formula; space group; system; method; remark; result
Ti3Zn3N; Fd-3m; Sn substituting for Ti, 1 in 12; GAM; doubtful: it includes the strain energy of another functional's geometry; substitution energy E_sub 2.10 eV
Zr2PtGe2(100); #127; 13.1 Å film; DFT (r2SCAN); -; surface energy σ 1.65 J/m2
Cs2ZnSnTe2Se2; #5; -; DFT-PBEsol; -; B0 19 GPa
LaAlF6; Fm-3m; -; DFT-PBEsol; doubtful; directionally averaged hole effective mass (harmonic mean) 5.639 mₑ
Ba2Pd4SnSb3; #21; Ni substitutional on Pd (NiPd) (site 2 of 3), 1 in 12; DFT-PBEsol; -; substitution energy E_sub 0.70 eV
NiAuBi3; #11; -; SG4; -; electronic DOS in a window of about ±0.4 eV centered on the Fermi energy 0.447 states/eV per atom
BaCd2; Imma; (110) surface, 11.0 Å film; DFT-PBEsol; -; surface energy σ 0.66 J/m2
Mg2NiCu(110); #225; 4.3 Å film; DFT (r2SCAN); -; electronic DOS in a window of about ±0.2 eV centered on the Fermi energy 0.534 states/eV per atom